Simulation summary

Crystal, Symmetry, Method, Largest altermagnetic splitting [eV], Mean altermagnetic splitting [eV], Lead of the best altermagnetic order over the best other [meV per magnetic atom]
NiAs-type manganese selenide, P6₃/mmc, r2SCAN, 1.21, 0.229, 50.7
MoSbO4, I41md, r2SCAN+U, 0.47, 0.079, 4.5
CsAgCuF5, C2/c, r2SCAN+U+rVV10, 0.25, 0.055, 3.3
copper oxysulfate, Fddd, r2SCAN+U, 0.33, 0.065, 3.9
V₅Mg₃O₈, P4₂/mmc, r2SCAN+U, 0.46, 0.068, 9.4
copper metasilicate, Pnma, r2SCAN, 0.11, 0.015, 2.4
VZrO₃, R3c, r2SCAN+U, 0.11, 0.018, 12.2
Mn2SiO4, I-42d, r2SCAN+U, 0.29, 0.026, 10.0